BaAl4As2O12 (I4/m) / r²SCAN / G 81.8 GPa / E 213 GPa / Poisson's ratio 0.30 / ρ_calc 4.95 g/cc / bulk modulus −V(∂P/∂V) 177 GPa / universal elastic anisotropy (A_U) 3.6
monoclinic MgMnO7P2 (C2, no. 5) / r²SCAN+U / C44 88.7 GPa / C55 72.8 GPa / C66 29.7 GPa / C15 7.7 GPa / C25 21.3 GPa / C35 16.0 GPa